Computed values

Within r2SCAN+rVV10 with independent particles and HSE06's gap, Mg3Ga2Te4 (space group I41/amd) is found to have an electronic permittivity by independent particles of 7.34, a limiting solar efficiency of a film 500 nm thick of 17.1 % and an absorption coefficient at 589 nm of 6.42 per μm.
Within r2SCAN+U with independent particles and r2SCAN+U's gap, V₂WO₆ (space group Pbcn, orthorhombic) is found to have an electronic permittivity by independent particles of 8.20, an absorption coefficient at 589 nm of 13.84 per μm and a limiting solar efficiency of a film 30 nm thick of 1.1 %.